Compound & Space group & System & Functional & Remark & Result & lab value \\
\hline
GeCl$_{4}$ + Si$_{2}$H$_{6}$ → GeCl$_{3}$SiH$_{3}$ + SiH$_{3}$Cl silylation transition state in the gas phase & - & singlet path & ωB97X-D3(BJ) & - & r(Si–Cl) for the bond being formed 2.51 angstrom; Mayer bond order between the bond-forming Si and Cl atoms 0.47 & - \\
pristine molybdenum (110) substrate & - & surface Mo atom (bonded to 10 Mo, and to S of the adsorbate; 0.1 Å above the adsorbate-free surface's top heavy atom; one of 2 alike) beside intact adsorbed MeSH, coverage 0.89 per nm² & r2SCAN on r2SCAN+rVV10 geometries & at best metastable, as a reacted form is lower & atoms-in-molecules (AIM) charge on Mo in the ground state 0.12 e; Bader charge of Mo with the core hole (hole charge included) -0.33 e & - \\
one germanium atom incorporated on the silicon sublattice in the outermost plane of the silicon-terminated (10$\bar{1}$2) face of TaSi$_{2}$ & - & - & r2SCAN+rVV10 on rescaled rev-vdW-DF2 geometries & the same calculation in rev-vdW-DF2 missed its lab check on pure metals & substitutional energy of Ge at the Si site (μ_Ge and μ_Si from the pure solids) -0.14 eV; seg. energy (ref. like site at depth 4.2 Å, negative favors this site) -0.60 eV & - \\
diamond cubic silicon & Fd$\bar{3}$m & $\mathrm{S_{Si}}$ defect, net spin 1 μB at charge +1 and 0 μB at charge 0 & HISS & this method missed its lab check & ε(+1/0) − E$_{v}$ 1.19 eV; donor ionization energy (+1/0) 0.22 eV & Si (Fd-3m): defect level below the conduction band 0.37 eV (single crystal, for S, donor, singly ionized S center, infrared absorption), defect level below the conduction band 0.109 eV (for S, donor, neutral S, optical) \\
Ti(NH)I2(ads) → TiI2(ads) + NH(ads) on mixed-terminated (N/Ti) TiN(100) & - & - & harmonic transition-state theory on r2SCAN+rVV10//rev-vdW-DF2 & the same calculation in rev-vdW-DF2 missed its lab check on barriers; the saddle has no imaginary mode on a rigid slab & 200 °C forward rate constant, log10(k/s⁻¹) -14.0; 300 °C forward rate constant, log10(k/s⁻¹) -9.3; 400 °C forward rate constant, log10(k/s⁻¹) -6.0; log10 of the reverse rate constant in s⁻¹ at 300 °C, per site at unit coverages 8.4 & - \\
elementary step Sc(CH$_{3}$)Cl$_{2}$* → ScCl$_{2}$* + CH$_{3}$* on Al$_{3}$Sc(111) with mixed Al/Sc termination & - & - & r2SCAN+rVV10//rev-vdW-DF2 & the same calculation in rev-vdW-DF2 missed its lab check & intrinsic activation energy of the surface step, from the adsorbed reactant 0.62 eV & - \\
B-tantala & C2/c & $\mathrm{Zn_{Ta}}$ defect & r2SCAN with HSE06 band edges & not converged with the cell's size; a lower state may be missing; the carriers may be the host's own; a charge may not be stable; the host's gap is unsure; the carriers probably lie mostly on the host's atoms & ε(+3/+2) − E$_{v}$ 0.34 eV; E$_{c}$ − ε(+3/+2) 4.40 eV & - \\
amorphous multicomponent oxide with In, Ga and Zn cations in a mole ratio of 2:1:2 & - & Ga atom (neighbours O at 1.89, 1.89 and 1.90 Å; H at 1.57 Å; nearest metal Zn at 2.97 Å; 1.57 Å from the defect) at an O vacancy holding two H (charge +2; as one H on metal and a hydroxyl; the missing O was bonded to 3 In and 1 Ga; nearest metals Ga at 1.8 Å, In at 2.3 Å, In at 2.5 Å, In at 2.5 Å and Ga at 3.6 Å) & r2SCAN & not checked against measurements; a learned potential made the glass; without the cell's charged background, about 0.2 eV higher per unit of positive charge; with the core hole its sign may differ & initial-state Ga 1s core-level shift (CLS) from the mean Ga binding energy in the defect-free film 0.54 eV; initial-state Ga 1s core-level binding energy shift relative to the same atom in the defect-free structure 0.28 eV & - \\
AlSb & F-43m & Frank partial of vacancy type, Burgers vector 1/3⟨111⟩, line along ⟨110⟩, fault plane (111), lowest core structure found, dipole array with cores 18 Å apart & dielectric-dependent r2SCAN hybrid on r2SCAN geometries & not checked against measurements; a split core, whose energy depends on the cell & total energy per unit length of dislocation line, E$_{core}$ + E$_{el}$ + E$_{SF}$, Al/Sb core average 0.786 eV/Å & - \\
polar orthorhombic (Pca21) Hf0.5Zr0.5O2 with La on 6.25% of the cation sites and compensating vacancies on 1.56% of the O sites & - & (111) film at -3% biaxial strain, one quasi-random Hf15Zr15La2O63 cell, single domain, axis 1 the long one and 3 along the polarization as counted from fluorite & PBEsol & not checked against measurements & effective d$_{33}$ of a film clamped by its substrate, along the film normal -8.34 pm/V & - \\
GaN (wurtzite), Zn content 16.7% and Hf content 16.7% of cation sites & - & stress-free, one quasi-random Ga32Zn8Hf8N48 cell, uniform polarization reversal through the layered hexagonal structure & r2SCAN+rVV10 & - & volume per cation site at the transition state 23.28 Å^3; c/a ratio at the transition state 1.378; calculated E$_{gap}$ (at the transition state) 1.38 eV & - \\
cleavage of adsorbed CH$_{2}$OH into adsorbed HCHO and one H adatom on the Si-terminated (021) face of TiSi$_{2}$ in the C49 structure (lattice constants ordered a < c < b) & - & - & harmonic transition-state theory on optB88-vdW//rev-vdW-DF2 & the same calculation in rev-vdW-DF2 missed its lab check on barriers; the surface itself rearranges & log10 of the reverse rate constant in s⁻¹ at 300 °C, per site at unit coverages 3.1 & - \\
gaseous Os(OH)2 & - & name: dihydroxoosmium & binary-encounter-Bethe (BEB) theory on Hartree-Fock orbitals with an ωB97M-V threshold & not checked against measurements; its ionization threshold is unsure; Hartree-Fock's electronic state may differ from DFT's; a ground state's spin is unsure & σ$_{ion}$ (total, electron impact, 10 eV) 0.165 Å²; σ$_{ion}$ (total, electron impact, 12 eV) 0.566 Å²; σ$_{ion}$ (total, electron impact, 15 eV) 1.45 Å²; σ$_{ion}$ (total, electron impact, 20 eV) 3.25 Å²; σ$_{ion}$ (total, electron impact, 30 eV) 5.92 Å²; σ$_{ion}$ (total, electron impact, 50 eV) 8.17 Å² & - \\
a-HfO$_{2}$ (6.7 OH/nm²) & - & reaction [C4H4N]* + Hf(NMe2)4 → NMe2* + [C4H4N]Hf(NMe2)3 (Hf(NMe2)4 = tetrakis(dimethylamido)hafnium) at a full inhibitor layer of pyrrole (bound by pyrrole + OH* → C4H4N* + H2O; 3.3 per nm²), 1.19 nm² cell, gas at 10 Pa & transition-state theory on HSE06-D3(BJ)//r2SCAN+rVV10 & not checked against measurements; from a constrained structure, not a true saddle; one patch of a glass that a learned potential made; the constraint may raise the top; with estimated vibrations & decadic logarithm of the rate coefficient in s⁻¹ for reaction out of the adsorbed state at 250 °C -7.9 & - \\
surface reaction CH$_{3}$C(O)$_{2}$CHC(CH$_{3}$)O_ads → CH$_{3}$C(CH)O_ads + CH$_{3}$C(O)O_ads over Ru(0001) & - & - & non-spin-polarized r2SCAN+rVV10//rev-vdW-DF2 & the same calculation in rev-vdW-DF2 missed its lab check; these minima needn't be the lowest & intrinsic forward barrier from the minimum immediately before the transition state 0.205 eV; transition-state energy relative to the local minimum just after it on the reaction path 1.584 eV & - \\
magnesium oxide (MgO) & Fm$\bar{3}$m & $\mathrm{Zn_{i}}$ defect & HSE06 & - & nearest-neighbor Zn-O distance (charge state +2) 1.86 angstrom; nearest-neighbor Zn-O distance (charge state +1) 1.91 angstrom; nearest-neighbor Zn-O distance (charge state 0) 1.97 angstrom & - \\
bare RuAl(110) & - & surface Al atom (bonded to 6 Ru and 3 Al, and to Ta of the adsorbate; 0.1 Å below the adsorbate-free surface's top heavy atom) beside reacted Ta(NMe2)5 (split into C8H24N4Ta (on Al and Ru), C2H5N (on Al and Ru) and H (on Ru)), coverage 1.00 per nm² & r2SCAN on r2SCAN+rVV10 geometries & other products may be lower & atoms-in-molecules (AIM) charge on Al in the ground state 1.77 e; Bader charge of Al with the core hole (hole charge included) 0.29 e & - \\
rutile-phase TiO$_{2}$ containing 1 Y in place of Ti and 1 F in place of O per 8 formula units & - & lowest arrangement found, stress-free, space group Cm, the ideal rutile cell's axes a ≤ b & LDA & not checked against measurements; undoped rutile TiO2 comes out much too soft; includes local shifts around the defects & mean polar displacement Δ_Ti along a 0.041 angstrom; avg. Ti polar shift ∥ b 0.041 angstrom; avg. Ti polar shift ∥ c 0.005 angstrom; formal-charge ionic polarization 10.7 μC cm⁻² & - \\
isolated neutral As–Nb diatomic system & - & lowest electronic state found, classical scattering by the repulsive part of the potential, As striking Nb at rest, by laboratory energy & scalar-relativistic r2SCAN & not checked against measurements & stopping cross section due to elastic nuclear collisions at 181 eV 402 eV Å²; stopping cross section due to elastic nuclear collisions at 542 eV 746 eV Å²; stopping cross section due to elastic nuclear collisions at 1806 eV 1320 eV Å²; stopping cross section due to elastic nuclear collisions at 5419 eV 2130 eV Å² & - \\
organosilicate glass (SiCOH) with one methyl group to three Si (modelled as Si30C10O55H30) & - & reaction Si-O + H2 → Si-H + H-O of one molecule with one Si-O bond, at one 1.61 Å bond picked as typical, with the attacked Si bonded to 4 O, and the leaving O to 2 Si at an angle of 132° to the bond, before the molecule comes & r2SCAN+rVV10 & the glass is a bond-switching model & partial charge of the attacked silicon from Bader analysis 3.27 e; q$_{Bader}$(leaving O) -1.63 e & - \\
β-gallium(III) oxide & - & $\mathrm{C_{i}}$ defect, net spin 1 μB at charge -1 and 0 μB at charge -2 & r2SCAN & such energies were too low in their lab check & vertical absorption energy for exciting an electron from the defect at charge -2 to the conduction band 1.14 eV & - \\
nonpolar o-phase (Pbcn) ZrO$_{2}$ (100) film with 6 layers of metal ions and vacuum on both sides & - & indexed on a 5.0 × 5.6 × 5.2 Å cell, bare & r2SCAN+rVV10 & not checked against measurements; the Pbcn crystal isn't quite a minimum; it may have no barrier to the lower form; only metastable & surface formation energy (mean of both faces) 2.27 J/m²; E$_{rel}$ (reference: bulk monoclinic P21/c) 829.5 meV per cation; E$_{rel}$ with respect to the lowest minimum located for this film 181 meV per cation; magnitude of the vacuum potential step across the slab 0.03 eV & - \\
cyclo-[CH(SiH$_{2}$)CHCHCHCH] on Si-terminated NbSi$_{2}$(10$\bar{1}$2) & - & - & optB88-vdW//rev-vdW-DF2 & the same calculation in rev-vdW-DF2 missed its lab check & formation energy referenced to gas-phase SiH$_{4}$, CH$_{4}$ and H$_{2}$ 4.12 eV & - \\
a-InGaZnO$_{4}$ (6.9 OH/nm²) & - & - & r2SCAN ΔSCF on r2SCAN+rVV10 geometries & its lab check passed, but had no case like this; one small patch, and a learned potential made the glass; the surface is metastable, as it has a lower form & binding energy E$_{b}$ of the 1s level of interior oxygen approximately 5 Å deep (with respect to the vacuum level, aligned to one measured peak) 534.55 eV & - \\
gaseous TaF5 & - & 10 Pa in 100 Pa of N2 & r2SCAN-D4//PBE0-D3(BJ) & not checked against measurements & log10 of the fraction of formula units in monomeric form at equilibrium at 100 °C -1.0; log10 of the fraction of formula units in monomeric form at equilibrium at 200 °C 0.0; log10 of the fraction of formula units in monomeric form at equilibrium at 300 °C 0.0; log10 of the fraction of formula units in monomeric form at equilibrium at 400 °C 0.0 & - \\
hydroxylated α-cristobalite SiO$_{2}$(101) (single silanols, 4.9 OH/nm²) & - & C atom (in a molecule with no bond to the surface; bonded to 3 H and Si; one of 3 alike) of intact adsorbed SiMe3(OEt), coverage 0.61 per nm² & r2SCAN on r2SCAN+rVV10 geometries & - & atoms-in-molecules (AIM) charge on C in the ground state -0.77 e; Bader charge of C with the core hole (hole charge included) -1.44 e; adsorbate Bader electron gain in the core-hole state (overstates charge transfer) 0.04; difference between the highest and lowest initial-state C 1s shifts of like atoms 0.19 eV & - \\
a-SiCN:H with 39 at.% H (modeled as Si$_{36}$N$_{22}$C$_{28}$H$_{54}$) & - & reaction Si-CH3 + HBr → Si-Br + CH4 of one molecule with one Si-CH3 bond, at one 1.87 Å bond picked for a low transition state, with the attacked Si bonded to 1 N and 3 C, and the leaving C to 3 H and 1 Si at angles of 111°, 111° and 112° to the bond & PBE0-D3(BJ) on r2SCAN+rVV10 geometries & the same calculation in r2SCAN+rVV10 missed its lab check on reaction energies; the glass is a bond-switching model & ΔE$_{rxn}$ (vs. free molecule + empty glass, by-product removed to the gas phase, negative = favourable) -1.36 eV & - \\
Al$_{2}$Y & Fd$\bar{3}$m & $\mathrm{V_{Y}}$ defect & RPBE + dilute-defect thermodynamics & not checked against measurements & effective defect formation energy in the stoichiometric compound at low temperature 1.59 eV & - \\
pristine iridium (111) substrate & - & surface Ir atom (bonded to H and 9 Ir, and to C and B of the adsorbate; 0.1 Å above the adsorbate-free surface's top heavy atom) beside reacted BMe3 (split into C2H6B (on Ir) and CH3 (on Ir)), coverage 0.98 per nm² & r2SCAN+rVV10 & other products may be lower & bond distance R(Ir–H) 1.96 angstrom; lower end of the Ir–Ir bond-length range 2.69 angstrom; max. Ir-Ir bond distance 2.75 angstrom; surface–adsorbate Ir–C bond length 2.40 angstrom; surface–adsorbate Ir–B bond length 2.53 angstrom & - \\
amorphous Si3N4 with 4.3 NH2 and 4.3 NH per nm² & - & reaction [C6H4N3]* + Ru(tmm)(CO)3 → [C6H4N3]Ru(tmm)(CO)2* + CO (Ru(tmm)(CO)3 = tricarbonyl(trimethylenemethane)ruthenium) at a full inhibitor layer of benzotriazole (bound by benzotriazole + NH2* → C6H4N3* + NH3; 3.4 per nm²), 1.16 nm² cell, gas at 10 Pa & transition-state theory on HSE06-D3(BJ)//r2SCAN+rVV10 & not checked against measurements; from a constrained structure, not a true saddle; its edge-sharing tetrahedra may be unusually reactive; one patch of a glass that a learned potential made; the final products' energy is unknown; the slab has a lower form; with estimated vibrations & log10(r$_{net}$ / s⁻¹) per site at 150 °C, competing reactions neglected -44.8; log10(r$_{net}$ / s⁻¹) per site at 250 °C, competing reactions neglected -36.3; log10(r$_{net}$ / s⁻¹) per site at 350 °C, competing reactions neglected -30.5 & - \\
molybdenum disilicide (MoSi$_{2}$) & I4/mmm & freestanding 2.96-nm-thick (101)-oriented thin film, 30 atomic layers, both faces Si-terminated and cut 0.99 Å above the next Mo layer & PBEsol on rescaled r2SCAN geometries & this method missed its lab check on elements' work functions & Φ 5.05 eV & - \\
Ce-alloyed polar Pca2₁ Hf$_{0.5}$Zr$_{0.5}$O$_{2}$ with Ce on 6.25% of cation sites & - & (111) film at +1% biaxial strain, one quasi-random Hf15Zr15Ce2O64 cell & r2SCAN & not checked against measurements & mean static k value at fixed strain 26.1; static dielectric constant perpendicular to the film plane at constant strain 25.5; average ion-clamped dielectric constant ε$_{∞}$ 5.01; ε$_{a}$ at fixed strain (static, long axis) 22.1; static dielectric constant along b at fixed strain 28.4; low-frequency dielectric constant along [001], the polar axis, at constant strain 27.8 & - \\